Simulation summary

## a Si vacancy near the interface of SiO2 on 4H-SiC(11-20), 3.8 Å into the 4H-SiC from interface 1, at a site bonded to 4 C
HSE06 results
remark: one site in one model; one charge is only metastable; this method missed its lab check
(-3/-4) charge transition level above the VBM of 4H-SiC: 3.41 eV
(-3/-4) level below EC of 4H-SiC: -0.28 eV
Fermi level above the amorphous SiO₂ VBM at which charge states -3 and -4 have equal formation energy: 5.80 eV
E_CBM(a-SiO₂) − ε(-3/-4): 1.67 eV